Simulation summary

tetragonal AlBi2O6V [P4/mmm]
functional: r²SCAN
enthalpy of formation: -2.0 eV atom⁻¹

monoclinic Ag2CdS2Se2Si [C2], uniaxial [010] strain of -1.6%
functional: PET-OMat-S (machine-learned potential)
volume per atom: 24 Å³/atom